Simulation summary

[RPBE ΔSCF on r2SCAN+rVV10 geometries] clean Rh(111), Mo atom (in Cl2MoO; bonded to O and 2 Cl, and to 2 Rh of the surface) of reacted MoOCl4 (split into Cl2MoO (on Rh) and 2 × Cl (on Rh)), surface coverage 1.01 nm⁻² (remark: not checked against measurements; other products may be lower; less sure for a transition metal in a compound): Mo 3d5/2 CLS after adding the surface's pre-adsorption work function (ref. Mo bonded to O and 4 Cl in MoOCl4 gas) = -5.41 eV
[PBEsol ΔSCF on r2SCAN+rVV10 geometries] θ-TaN(0001), with a full layer of NH in the places of the next N, Mo atom (in ClMoO2; bonded to 2 O and Cl, and to N of the surface) of the adsorbed product of the step N-H* + MoO2Cl2 → N-MoO2Cl* + HCl, surface coverage 1.12 nm⁻² (remark: not checked against measurements; an idealized termination; the program warned about the relaxation's electronic state; the slab is probably too thin, so it may be 0.4 eV off; the product may have lower forms; less sure for a transition metal in a compound): vacuum-referenced Mo 3d5/2 binding-energy shift (work function of the adsorbate-free surface added) vs. gas-phase MoO2Cl2 (Mo bonded to 2 O and 2 Cl) = -6.24 eV
[PBEsol ΔSCF on r2SCAN+rVV10 geometries] W(110)-(2×1) with 0.5 ML of O in threefold hollow sites, Mo atom (in C5MoO5; bonded to 5 C, and to O of the surface) of reacted Mo(CO)6 (split into C5MoO5 (on O) and CO (on W)), surface coverage 0.88 nm⁻² (remark: not checked against measurements; other products may be lower; less sure for a transition metal in a compound): vacuum-referenced Mo 3d5/2 binding-energy shift from Mo bonded to 6 C in gas-phase molybdenum hexacarbonyl (using the adsorbate-free surface's work function) = -1.61 eV